Simulation summary

## Ag1 O2 Y1 in P6_3/mmc, hexagonal
r2SCAN, Reuss's bound at 300 K results
r2SCAN-calculated K_Reuss at room temperature: 110.5 GPa